DFT results

According to MACE-MPA-0 (machine-learned potential), Al3As2Sb in P3m1 has an elastic constant C44 of 26.17 GPa, a Poisson's ratio (Hill average) of 0.310, a Vickers hardness (empirical estimate) of 4.420 GPa, a longitudinal speed of sound in a polycrystal of 5.241 km/s, a transverse speed of sound in a polycrystal of 2.752 km/s and an elastic Debye temperature of 312.3 K. At the HSEsol level, Sc₂Ti₂O₇ in #227 shows a calculated smallest direct gap of 3.869 eV.